* Li2BaPt3P3 (P-6m2, no. 187), wavelength: 532, thickness: 10: PBEsol, from the optical spectrum intraband plasma energy ħω_p 4.78 eV
* KBiTe2 (I41/amd, no. 141): rev-vdW-DF2 mass density 5.83 g/cm3
* BaY2Se4 (Pnma, no. 62): DFT-HSE06 theoretical smallest direct gap 2.16 eV
* NaAgTe6 (Cmmm): r2SCAN+rVV10 mass density 6.33 g/cm3, formation energy with respect to competing phases 36 meV/atom, cohesive energy 2.63 eV per atom, DOS at E_F 0.51 per eV per atom